First-principles data

Formula, System, Theory, Remark, Result
α-cristobalite SiO2(101) with a surface OCH3 density of 4.9 nm⁻², "etch step (*O)3Si(OCH3) + HCl(g) → (*O)2SiCl(OCH3) + *OH (HCl breaking the Si-O back bond), cell area 1.63 nm²", HSE06-D3(BJ)//r2SCAN+rVV10, not checked against measurements, pre-reaction adsorption energy (negative = favorable) -0.38 eV; reaction energy from separated reactants to product 1.12 eV; reaction energy ΔE at the best site identified (product minus isolated reactants) 0.30 eV
Mo(110) slab with a p(2×1) array of O adatoms in threefold-coordinated hollows (½ monolayer), "C atom (in C3H7O; bonded to 3 H and C; one of 2 alike) of reacted Ti(OiPr)4 (split into C9H21O3Ti (on Mo and O) and C3H7O (on Mo)), at a coverage of 0.55/nm²", r2SCAN+rVV10, other products may be lower, bond distance R(C–H) 1.09 Å; d_C-C 1.51 Å; vertical offset Δz from the highest non-H atom of the pre-adsorption surface 2.2 Å
theta-TaN(0001) terminated by Ta, "ordered monolayer of the carboxylic acid C9H18O2 (R-COOH → RCOO* + ½ H2, R = octyl)", r2SCAN+rVV10 on rev-vdW-DF2 geometries, "not checked against measurements; the uncoated surface has a lower, rebuilt form; a small difference, which magnifies errors; at one density or more, a carboxylate has bent over, and binds through its carbon too", "ΔE per added molecule (3.84 → 4.48 molecules/nm², ΔE < 0 favorable) -3.2 eV; ΔE per added molecule (4.48 → 5.38 molecules/nm², ΔE < 0 favorable) -1.3 eV"
"Co(CO)3(NO)_ad → Co(CO)3_ad + NO_ad on Co-precovered CoSi2(111) (Si-term., 5.4 Co_ad/nm²)", supercell area of 1.12 nm², RPBE//rev-vdW-DF2, -, saddle-point energy with respect to the gaseous reactant -0.70 eV